DFT results

gallium zinc oxide (amorphous, 2 Ga per 1 Zn), Zn atom (bonded to 4 O; 2.41 Å from the defect) at interstitial H (charge -1; as a hydroxyl; nearest metals Ga at 2.4 Å, Zn at 2.4 Å, Ga at 2.7 Å, Ga at 2.9 Å and Ga at 2.9 Å); r2SCAN meta-GGA (remark: such values missed their lab check; a learned potential made the glass; metals trap two of the electrons, and in HSE06 such forms are almost never as stable as charge +1; includes a lasting rearrangement of the glass); ⁶⁷Zn quadrupolar coupling constant C_Q: 17.7 MHz; electric-field-gradient (EFG) asymmetry η: 0.82
a-InGaZnO₄ at a low density of 5.53 g/cm³, O atom (neighbours Zn at 1.87 Å (which has 4 O), In at 2.03 Å (4 O), In at 2.09 Å (4 O); 2.02 Å from the defect) at an O vacancy holding one H (charge 0; as H on metal; the missing O was bonded to 3 In and 1 Zn; nearest metals In at 1.8 Å, Zn at 2.2 Å, In at 2.5 Å, In at 2.7 Å and In at 2.8 Å); LAK on r2SCAN geometries (remark: a learned potential made the glass; it may ionize in a larger cell; this form is never the stable one in HSE06); spin-up minus spin-down s-electron count in the atomic PAW sphere: 0.004 electrons; on-site p spin magnetisation within the PAW radius: 0.053 electrons
gallium zinc oxide (amorphous, 1 Ga per 5 Zn), Zn atom (bonded to 4 O; 3.53 Å from the defect) at an O vacancy holding two H (charge 0; as two H on metals; the missing O was bonded to 2 Ga and 1 Zn; nearest metals Ga at 1.7 Å, Zn at 1.9 Å, Ga at 2.9 Å, Zn at 3.4 Å and Zn at 3.6 Å); r2SCAN meta-GGA (remark: not checked against measurements; a learned potential made the glass; includes a lasting rearrangement of the glass; with the core hole its sign may differ); initial-state Zn 1s core-level shift (CLS) from the mean Zn binding energy in the defect-free film: -0.27 eV; initial-state ΔBE(Zn 1s) vs. the same atom without the defect: -0.01 eV
clean copper (111) surface, reaction Hf(NMe2)4 → C8H23HfN4* + H* (by C-H scission; Hf(NMe2)4 = tetrakis(dimethylamido)hafnium) at a full inhibitor layer of methanesulfonic acid (bound by MeSO3H → CH3SO3* + ½ H2; 5.4 per nm²), in-plane cell area 1.48 nm²; optB88-vdW//r2SCAN+rVV10 (remark: not checked against measurements; includes a rearrangement of the surface; the inhibitors move aside, over an unknown barrier; the reference layer relaxed to a lower form); energy change of reaction from isolated reactants to adsorbed products: -1.63 eV
Mo(110)-(2×1)-O (θ = 1/2, 3-fold hollow sites), C atom (bonded to 3 H and C; one of 2 alike) of intact adsorbed iPrOH, adsorbate coverage of 0.89 per nm²; RPBE ΔSCF on r2SCAN+rVV10 geometries (remark: not checked against measurements; the hole is probably overscreened in this small cell); core-level C 1s binding-energy shift (relative to C bonded to 3 H and C in gaseous iPrOH, after adding the adsorbate-free surface's work function): -0.32 eV
amorphous phase of In-Ga-Zn-O with 4:2:3 cation stoichiometry, O atom (bonded to 3 In and 1 Ga; 3.65 Å from the defect) at an O vacancy holding two H (charge +2; as one H on metal and a hydroxyl; the missing O was bonded to 3 In; nearest metals In at 2.1 Å, In at 2.5 Å, Zn at 2.8 Å, In at 2.9 Å and Zn at 3.4 Å); HSE06 on r2SCAN geometries (remark: such values missed their lab check; a learned potential made the glass); ¹⁷O quadrupolar coupling constant C_Q: 1.34 MHz
adsorbed Ta(NH₂)F₃ on ε-TaN(101̄1) (N termination); RPBE//rev-vdW-DF2 (remark: the same calculation in rev-vdW-DF2 missed its lab check); formation energy taking Ta(s), HF(g), NH₃(g) and H₂(g) as the reference states: -5.86 eV
HfO2 (Pca21), Si on Hf's site, charge +1, spin 1/2, about C1 symmetry, nucleus: O with 1 Si at 1.78 Å and 2 Hf at 2.48 to 2.72 Å, with the most spin; HSE06 hybrid DFT (remark: the electron may be partly the host's own); isotropic part of the ¹⁷O hyperfine tensor: -50.9 MHz; axial component of the ¹⁷O hyperfine tensor, (A∥ − A_iso)/2: -113 MHz; quadrupolar coupling constant χ of oxygen-17: -11.1 MHz; EFG asymmetry (Vxx − Vyy)/Vzz: 0.78; Voronoi spin population of the atom: 0.726 electrons; site-projected net spin of s character (PAW sphere): 0.012 electrons
4H-SiC (P63mc), Os on Si's site, on the quasi-cubic site of Si, net spin 2 μB at charge +2 and 1 μB at charge +1; HSE06 hybrid DFT; ε(+2/+1) − Ev: 0.33 eV; Ec − ε(+2/+1): 2.82 eV
MoCl₅ adsorbed on the clean TiN(100) surface, undissociated, 0.86 molecules/nm²; r2SCAN+rVV10 (remark: this method missed its lab check); adsorbate binding energy Eb (more negative = stronger binding): -6.57 eV
ZrO₂ (Pca2₁) doped with Te at 6.25% of the cation sublattice, 0 GPa, Zr₃₀Te₂O₆₄ quasirandom supercell, single configuration; r2SCAN+rVV10; average QTAIM atomic charge of Te: 2.48 e; average QTAIM atomic charge of Zr: 2.69 e; average QTAIM atomic charge of O: -1.34 e
free-standing SnO monolayer with an H adatom; rev-vdW-DF2 (remark: such values missed their lab check); ε(+1/-1) − Ev: 1.67 eV; Ec − ε(+1/-1): 1.38 eV; position of the +1/-1 defect transition level relative to E_vac: -3.92 eV